{"compound": "monoclinic Cd30SnSe21S11", "space_group": "Cm", "method": "hybrid DFT (HSE06)", "computed band gap [eV]": 1.44}
{"compound": "hexagonal Zr7W2Ge2C8", "space_group": "P6_3/mmc", "method": "DFT (r2SCAN)", "volume [Å³/atom]": 13.4}
{"compound": "tetragonal Fe5GaGe2", "space_group": "I4/mmm", "method": "DFT (r2SCAN)", "formation energy [eV/atom]": 0.01}
{"compound": "orthorhombic NaPd2PtGeSi", "space_group": "Imm2", "system": "helium interstitial (He_i)", "method": "DFT (r2SCAN)", "remark": "in a cell of 12 atoms", "binding energy of one added He atom [eV]": -0.78, "volume that one added He atom takes up [Å³]": 3.1}